optB88-vdW run on Cd₃PbSe₄ (space group Pm3̄m) finished: Debye temperature (elastic) = 222.8 K
MACE-MPA-0 (machine-learned potential) run on AgInTeSe (space group Pmm2) finished: Debye temperature (elastic) = 152.8 K
PBEsol run on Pb₄S₂SeTe (space group C2/m) finished: Debye temperature (elastic) = 208.2 K
PBE run on NbW2Mo3 (space group Cmm2) finished: Debye temperature (elastic) = 397.3 K